Computed values

Calculations on TiCu5Ag3 (Imm2) with PET-OMat-S (machine-learned potential) (remark: doubtful: the cell and its end members may not have kept one structure) yield an excess enthalpy over a mechanical mixture of I4/mmm TiCu8 and I4/mmm TiAg8 of 68.59 meV atom⁻¹.